Calculated properties

tetragonal KPtPS4 (I4/mcm); r2SCAN+SOC; r2SCAN gap with SOC: 1.85 eV
monoclinic C16H16N2 (Cc); r2SCAN+SOC; r2SCAN gap with SOC: 3.03 eV